Compound, Space group, Theory, Remark, Formation energy [eV per atom]
NbNa2SbO6, "R3, rhombohedral", r2SCAN, doubtful: it includes the strain energy of another functional's geometry, -2.21
TaNb2C3 (tantalum niobium carbide), "I4/mmm, tetragonal", PBEsol, doubtful: it includes the strain energy of another functional's geometry, -0.66